DFT results

Q: What does scalar-relativistic ωB97M-V give for the Ge + Sr system (two neutral atoms in free space) (zero of energy at infinitely separated atoms, lowest electronic state obtained) (remark: not checked against measurements)?
A: The interaction energy (2.2 Å apart) is 1.436 eV, the interaction energy (2.4 Å apart) is 0.091 eV and the interaction energy (2.6 Å apart) is -0.729 eV.

Q: What does r²SCAN+rVV10//rev-vdW-DF2 give for the elementary step cyclo[C(CCH)CHCHCHCH]* → cyclo[C(CCH)CCHCHCH]* + H* on the Al/Ir-terminated IrAl(110) surface (remark: not checked against measurements)?
A: The reaction energy (each species adsorbed separately) is -0.16 eV.

Task: estimate the rev-vdW-DF2 result for the reaction tmm* → CH2C(CH)CH2* + H* on Si-terminated tetragonal WSi2(112) (tmm: trimethylenemethane) (remark: this method missed its lab check).
Answer: activation barrier from the adsorbed reactant 1.27 eV

Q: What does HISS give for amorphous In-Sc oxide (In:Sc = 5:1) (remark: a learned potential made the glass; not checked against measurements; larger cells give narrower gaps)?
A: The theoretical gap with tail states is 3.31 eV.

Q: What does transition-state theory on r²SCAN+rVV10 give for the reaction MoF6 → MoF5* + F* at a full inhibitor layer of bis(dimethylamino)dimethylsilane (bound by SiMe2(NMe2)2 → SiC4H12N* + C2H6N*; 1.3 per nm²), less one molecule per cell, on pristine W(110) (10 Pa gas pressure, 1.48 nm² cell) (remark: not checked against measurements; from a constrained structure, not a true saddle; with estimated vibrations)?
A: The log10 of the net rate per site in s⁻¹, ignoring competing reactions (250 °C) is 4.2, the log10 of the net rate per site in s⁻¹, ignoring competing reactions (400 °C) is 4.1 and the log10 of the net rate per site in s⁻¹, ignoring competing reactions (550 °C) is 4.1.

Task: estimate the r2SCAN result for interstitial Ta in beta-Si3N4 (P63/m) (in its lowest form at each charge) (remark: the supercell may bias an open shell's anisotropy; not checked against measurements).
Answer: slope of the formation energy with tensile biaxial strain in the (001) plane (charge +1, Fermi level at the valence band top) -40 meV/%, slope of the formation energy with tensile strain under uniaxial stress along [100] (charge +1, Fermi level at the valence band top, minimum over orientations) -64 meV/% and slope of the formation energy with tensile strain under uniaxial stress along [100] (charge +1, Fermi level at the valence band top, maximum over orientations) 19 meV/%

Q: What does r2SCAN give for S_O–S_O in wurtzite ZnO (P63mc, no. 186) (q = +2)?
A: The Bader charge of Zn (mean over 2 atoms 3.7 Å from the defect's centre) is 1.22 e and the Bader charge of Zn (one atom 4.6 Å from the defect's centre) is 1.26 e.

Task: estimate the HSE06 result for intermetallic FeAl6 (Cmcm, no. 63) (r2SCAN-relaxed structure, b < a < c).
Answer: product ρλ of resistivity and mean free path (constant mean free path, along a) 61.9 ×10⁻¹⁶ Ω m², product ρλ of resistivity and mean free path (constant mean free path, along b) 15.2 ×10⁻¹⁶ Ω m², product ρλ of resistivity and mean free path (constant mean free path, along c) 17.9 ×10⁻¹⁶ Ω m² and product ρλ of resistivity and mean free path (constant mean free path, from the conductivity's mean over directions) 21.8 ×10⁻¹⁶ Ω m²

Task: estimate the r²SCAN with a full core hole result for an O atom (of a hydroxyl; neighbours In at 2.20 Å (which has 5 O), In at 2.21 Å (5 O), In at 2.62 Å (6 O); H at 0.995 Å; 1.0 Å from the defect) at interstitial H (charge +1; as a hydroxyl; nearest metals In at 2.6 Å, In at 2.7 Å, In at 2.8 Å, In at 2.9 Å and In at 3.1 Å) in amorphous form of In2O3 (spectral broadening 1 eV, measured ZnO peak used as the energy calibration standard) (remark: not checked against measurements; a learned potential made the glass).
Answer: peak cross-section of the O K-edge absorption (1st of 3 peaks) 0.73 Mb, peak cross-section of the O K-edge absorption (2nd of 3 peaks) 1.25 Mb and peak cross-section of the O K-edge absorption (3rd of 3 peaks) 0.37 Mb

Q: What does ωB97X-D3(BJ) give for gaseous OsI4⁺ (doublet, cation of: osmium tetraiodide) (remark: the ion may have a lower form)?
A: The Hirshfeld charge on the Os atom is 0.17 e, the Hirshfeld charge on each I atom is 0.21 e, the Hirshfeld spin population on the Os atom is 0.55 and the Hirshfeld spin population on each I atom is 0.11.

Q: What does a mean-field microkinetic model on RPBE//rev-vdW-DF2 (worse than guessing on published processes) give for thermal ALD of Rh on Rh(111) from Rh(acac)(CO)2, then H2O2 (doses: 10 Pa for 2 s then 100 Pa for 10 s, with 5 s purges, acac: acetylacetonate) (remark: this model missed its lab check; the model has no sink for the precursor's carbon, so any that stays limits growth; saturation is unsure, as dense layers rebuild the surface; self-limited growth)?
A: The net Rh growth per cycle (300 °C) is 1.4 atoms/nm² and the net Rh growth per cycle (400 °C) is 2.2 atoms/nm².

Task: estimate the r2SCAN result for non-defect O atom near the interface of a-InGaZn4O7 with an a-HfO2 overlayer (1.8 Å into the amorphous HfO2 from interface 2, total charge +1, reaction: O-H → H on another O, sought towards the channel's middle) (remark: one path at one site in one model; only H's modes are counted; not checked against measurements).
Answer: zero-point correction to the forward barrier (with hydrogen) -0.142 eV, zero-point correction to the forward barrier (with deuterium) -0.100 eV, zero-point correction to the reverse barrier (with hydrogen) -0.145 eV, zero-point correction to the reverse barrier (with deuterium) -0.103 eV, zero-point correction to the reaction energy (with hydrogen) 0.003 eV and zero-point correction to the reaction energy (with deuterium) 0.002 eV